Q: What does G₀W₀@r²SCAN (with r²SCAN's spin-orbit coupling added) give for thortveitite-type In2Si2O7?
A: The calculated excess of the least direct gap over the band gap by G0W0 with spin-orbit coupling is 0.07 eV.

Task: estimate the r2SCAN result for Ti4Nb3Mo2 in P-1.
Answer: volume 16.9 Å³ per atom

Task: estimate the r2SCAN result for zirconium nitride (Zr4N3) in C2/m, monoclinic.
Answer: density 6.97 g/cm³, energy above competing phases 1 meV/atom, cohesive energy 7.01 eV/atom and states at Fermi level 0.36 per eV per atom

Q: What does r²SCAN+rVV10 give for La5RuSn2 intermetallic in Pbam, orthorhombic?
A: The density is 6.84 g/cm³, the energy above competing phases is -34 meV/atom, the cohesive energy is 5.06 eV/atom and the states at Fermi level is 0.86 per eV per atom.

Q: What does HSE06 give for CrTeCl in Pmmn?
A: The calculated band gap is 0.00 eV.

Task: estimate the r2SCAN result for AgBi3Ge6O18 in P1.
Answer: bulk modulus 43 GPa

Task: estimate the HSE06+D3 result for sodium yttrium mercury sulfide (NaYHgS3) in Cmcm, orthorhombic.
Answer: formation energy -1.38 eV per atom

Task: estimate the RPBE result for the (10-14) face of lanthanum nickel silicide (LaNi2Si) in R-3m, rhombohedral.
Answer: adsorption energy of CO by RPBE -1.56 eV

Q: What does r²SCAN+rVV10, against HSE06's band edges give for O at an interstitial site in Bi3AsTe6 in R3m, rhombohedral?
A: The defect's acceptor level, above the valence-band top is 0.57 eV and the defect's deepest level, from the nearer band edge is 0.07 eV.

Q: What does r²SCAN+U give for the (111) face of nickel manganese scandium oxide (NiMnSc2O6) in P21/c, monoclinic?
A: The ionization energy is 6.34 eV.

Q: What does r2SCAN give for MoSb2O6 in P-1, triclinic?
A: The magnetic moment is 0.00 μB per atom.

Task: estimate the learned potential, on a structure that it relaxed and DFT didn't result for the HfTeSe(0001) surface in P3m1, trigonal (slab: large).
Answer: adsorption energy of H by a learned potential, on a structure that it relaxed and DFT didn't 1.19 eV

Task: estimate the r2SCAN result for barium strontium oxide (Ba5SrO6) in C2/m, monoclinic.
Answer: volume 20.6 Å³ per atom

Task: estimate the r²SCAN+rVV10 result for SrAu3In3 in Pmmn.
Answer: magnetic moment 0.00 μB per atom

Q: What does the study of a defect (r²SCAN+rVV10, against HSE06's band edges) give for Zn incorporated on the Rh sublattice in RhSe2Cl7 in P21/c, monoclinic?
A: The defect's formation energy in mid-gap, under the growth that favours it is 1.22 eV.

Q: What does r2SCAN give for GdBCO (Ba2GdCu3O7)?
A: The bulk modulus is 127 GPa.
In experiments on it, the bulk modulus is 155 GPa (powder, oxygen-deficient O7-δ, high-pressure X-ray diffraction).

Task: estimate the r²SCAN+rVV10 result for SrSi2 in Pnma.
Answer: bulk modulus 41 GPa
Experiment gives SrSi2 (SrSi2 type, P4332) a bulk modulus of 50.3 GPa.

Task: estimate the r2SCAN result for the (010) face of Pd3CuGa intermetallic in Cmcm, orthorhombic.
Answer: surface energy 1.56 J/m²

Task: estimate the r2SCAN result for lithium osmium oxide (Li3OsO4) in Cmmm, orthorhombic.
Answer: largest atomic moment 0.77 μB, magnetisation 0.00 T, size of the spin polarisation at Fermi level 0.00 % and lead of parallel spins over the best other order -13 meV per magnetic atom

Task: estimate the r2SCAN result for Sr3Ag2 in P4/mbm.
Answer: density 4.58 g/cm³, energy above competing phases 9 meV/atom, cohesive energy 2.45 eV/atom and states at Fermi level 0.78 per eV per atom

Q: What does G₀W₀@r²SCAN (with r²SCAN's spin-orbit coupling added) give for magnesium hafnium nitride (MgHfN2) in R-3m, rhombohedral?
A: The calculated least direct gap by G0W0 with spin-orbit coupling is 3.52 eV and the calculated excess of the least direct gap over the band gap by G0W0 with spin-orbit coupling is 1.19 eV.

Q: What does r2SCAN give for MgAl2SnN4 in I-42m?
A: The magnetic moment is 0.00 μB per atom.

Task: estimate the r2SCAN result for Ba2Zn(PO4)2 in C2/m.
Answer: magnetic moment 0.00 μB per atom

Q: What does r2SCAN give for SmCu2Al intermetallic in P63/mmc, hexagonal?
A: The energy of the cheapest swap of two unlike atoms is 0.65 eV.